First-principles data

MgZn3O4 [Pm-3m], neutral O vacancy (next to 2 Mg and 4 Zn), 32-atom cell; PBEsol; mean outward shift of the defect site's first shell of neighbours -0.057 Å; largest shift of a host atom 0.132 Å
orthorhombic ordered Mg₀.₂Cd₀.₆Hg₀.₂Te [Imm2], neutral V_Te (site 3 of 5), calculated in a cell of 30 atoms; PBE; mean outward shift of the defect site's first shell of neighbours -0.130 Å; largest shift of a host atom 0.903 Å
orthorhombic Ti₂ZnSn [Pmmm], neutral V_Sn, calculated in a cell of 32 atoms; PBEsol; mean outward shift of the defect site's first shell of neighbours -0.045 Å; largest shift of a host atom 0.150 Å
monoclinic RhPtCo₃Al₁₀ [Pm], neutral V_Al (site 6 of 10), calculated in a cell of 30 atoms; PBEsol; mean outward shift of the defect site's first shell of neighbours -0.071 Å; largest shift of a host atom 0.354 Å
hexagonal NiMoP₂ [P6₃/mmc], neutral Mo_P, calculated in a cell of 32 atoms; PBEsol; mean outward shift of the defect site's first shell of neighbours 0.163 Å; largest shift of a host atom 0.261 Å
orthorhombic Pb₂TiSnO₆ [Amm2], neutral V_O (site 2 of 5), calculated in a cell of 30 atoms; PBEsol; mean outward shift of the defect site's first shell of neighbours -0.236 Å; largest shift of a host atom 0.642 Å
SnSi4C3Ge2 [Cm], neutral Si vacancy (site 2 of 4), 30-atom cell; PBE; mean outward shift of the defect site's first shell of neighbours -0.025 Å; largest shift of a host atom 2.758 Å
orthorhombic Ag₅InSnSb [Pmm2], neutral Sn_In, calculated in a cell of 32 atoms; PBEsol; mean outward shift of the defect site's first shell of neighbours 0.033 Å; largest shift of a host atom 0.103 Å